Computed values

According to HSE06 on r²SCAN geometries, O_i at the As-terminated core of the Lomer dislocation in gallium monoarsenide (space group F-43m) (Burgers vector 1/2⟨110⟩, line along ⟨110⟩, glide plane (001), core structure: 5/7 ring, one defect per 16.0 Å of line) (remark: not checked against measurements; the crystal between the cell's cores is strongly sheared) has a most stable charge state (at the core, Fermi level 47% of the way up the gap) of -2 e, a most stable charge state (in the bulk, Fermi level 47% of the way up the gap) of 0.00 e and a transition level above the bulk valence band (0/-2, in the bulk) of 1.26 eV.

At the HSE06 on r²SCAN geometries level, cobalt impurity on a silicon site at a pure-edge Lomer dislocation in elemental silicon (space group Fd-3m) (Burgers vector 1/2⟨110⟩, line along ⟨110⟩, glide plane (001), core structure: 5/7 ring, one defect per 15.4 Å of line) (remark: not checked against measurements; the crystal between the cell's cores is strongly sheared) shows a most stable charge state (at the core, Fermi level at mid-gap) of 0.00 e, a most stable charge state (in the bulk, Fermi level at mid-gap) of -1 e, a transition level above the bulk valence band (0/-1, at the core) of 0.59 eV, a transition level above the bulk valence band (+1/0, in the bulk) of 0.19 eV, a transition level above the bulk valence band (0/-1, in the bulk) of 0.50 eV and a transition level above the bulk valence band (-1/-2, in the bulk) of 0.93 eV.